DFT results

crystal, space group, case, theory, electron work function [eV]
(100)-oriented cubic WAl12 surface, Im-3, -, r2SCAN, 4.11
MgAu2, I4/mmm, (112) surface, r2SCAN, 4.20
(0001)-oriented trigonal Cs2Pd7Sb2 surface, P321, -, r2SCAN+rVV10, 2.31
B2 ScCu, Pm-3m, (111) surface, r2SCAN, 3.14
(001)-oriented tetragonal BaZr2SeS3 surface, I4/mmm, -, r2SCAN+rVV10, 3.65
(10-12)-oriented trigonal Pr3Al4Si6 surface, P-3m1, -, r2SCAN, 3.68
α-Ta5Si3, I4/mcm, (111) surface, r2SCAN, 4.33
(110)-oriented tetragonal HfPdAg surface, I4mm, -, r2SCAN, 4.44
(111)-oriented cubic Ni2ZrSn surface, Fm-3m, spin-unpolarized, r2SCAN, 4.66
(10-10)-oriented hexagonal YRe2 surface, P63/mmc, -, r2SCAN, 3.14
(10-12)-oriented hexagonal SrCuBi surface, P63/mmc, -, r2SCAN+rVV10, 3.50
(100)-oriented tetragonal Ti5AlSb2 surface, I4/mcm, -, r2SCAN, 4.19
Zr2Si2AsTe, P4/nmm, (001) surface, r2SCAN, 4.92
CoO2, P-3m1, (0001) surface, PBE, 7.59
(112)-oriented tetragonal Pt5PbP surface, P4/mmm, -, r2SCAN, 4.85
(112)-oriented tetragonal CeRh2Si2 surface, I4/mmm, -, PBE, 3.95